formula & symmetry & system & theory & remark & result \\
\hline
rhombohedral BiFeO3 & R3c & -4.5% biaxial strain in the (0001) plane, other dimensions held & PBE & not the ground state; doubtful & ΔE vs. the undeformed cell 42.86 meV/atom \\
orthorhombic ordered Sn$_{0.25}$Ge$_{0.75}$O$_2$ & Pmmm & +3% biaxial strain in the (001) plane, other dimensions held & PET-MAD-S 1.6 (machine-learned potential) & - & ΔE vs. the undeformed cell 34.84 meV/atom; mean biaxial stress (tension positive) 17.13 GPa \\
rhombohedral ordered AlP$_{0.5}$Sb$_{0.5}$ & R3m & +2% biaxial strain in the (0001) plane & PET-OMat-S (machine-learned potential) & - & ΔE vs. the undeformed cell 7.918 meV/atom; mean biaxial stress (tension positive) 2.474 GPa \\
trigonal PbSiN$_2$ & P3m1 & +1% biaxial strain in the (0001) plane & MACE-MPA-0+D3(BJ) (machine-learned potential) & - & ΔE vs. the undeformed cell 2.487 meV/atom; mean biaxial stress (tension positive) 2.473 GPa \\